B2 ScAl [Pm-3m] was studied in r2SCAN meta-GGA, where its K$_{0}$ equals 81 GPa.
Within PET-MAD-S 1.6 (machine-learned potential), cubic Li$_{3}$Ag [Fm-3m] is found to have a K$_{0}$ of 26 GPa.
Within DFT-LDA, orthorhombic ordered Cd$_{0.8}$Hg$_{0.2}$S [Imm2] is found to have a K$_{0}$ of 64 GPa.
trigonal HfSiC$_{2}$ [P3m1] was studied in DFT (PBEsol), where its K$_{0}$ equals 174 GPa.
Within DFT-LDA, PbCaTi2O6 [P4/mmm] is found to have a K$_{0}$ of 205 GPa.
trigonal ordered CuGa$_{0.5}$Al$_{0.5}$O$_{2}$ [P-3m1] was studied in DFT (PBEsol), where its K$_{0}$ equals 175 GPa.
Within r2SCAN meta-GGA, IrSb3 [Im-3] is found to have a K$_{0}$ of 108 GPa. As measured, it has a bulk modulus of 105 GPa (skutterudite).
Within PET-OMAD-S (machine-learned potential), MoGeSi [Pmc21] is found to have a K$_{0}$ of 179 GPa.
In2AlP2As [P3m1] was studied in MACE-MPA-0+D3(BJ) (machine-learned potential), where its K$_{0}$ equals 75 GPa.
Pb6Zn2S3Se5 [Pm] was studied in PET-OMAD-S (machine-learned potential), where its K$_{0}$ equals 44 GPa.
Within DFT (PBEsol), vacancy-ordered double perovskite Rb2SeBr6 [Fm-3m] is found to have a K$_{0}$ of 14 GPa.
orthorhombic TiCoNi$_{2}$Al$_{2}$ [Amm2] was studied in MACE-MPA-0 (machine-learned potential), where its K$_{0}$ equals 158 GPa.